Calculated properties

rMS-RPBEl run on monoclinic Bi2ScSeS3Cl (Cm) (remark: doubtful: it includes the strain energy of another functional's geometry) finished: E_form = -0.8 eV/atom
SevenNet-l3i5 (machine-learned potential) run on rhombohedral Al7Nb2Ta4 (R3m) finished: E_form = -0.3 eV/atom
DFT (r2SCAN) run on Ca4Ga2Al (R-3m) finished: E_form = -0.3 eV/atom
revTPSS run on orthorhombic Pd2NiCo2Si10 (Immm) (remark: doubtful: it includes the strain energy of another functional's geometry) finished: E_form = -0.4 eV/atom
PET-OMat-S (machine-learned potential) run on CoPt4Ni4 (I4/mmm) finished: E_form = 0.0 eV/atom
PET-OMat-S (machine-learned potential) run on Ba2SrSn2Sb4 (C2/m) finished: E_form = -0.7 eV/atom
rev-vdW-DF2 run on SnTe2 (R-3m) finished: E_form = -0.1 eV/atom
SCAN+rVV10 run on orthorhombic VB (Pnma) (remark: doubtful: the cell isn't fully relaxed) finished: E_form = -0.9 eV/atom [experimental value: VB (Cmcm): formation enthalpy = -138.49 kJ/mol (298 K)]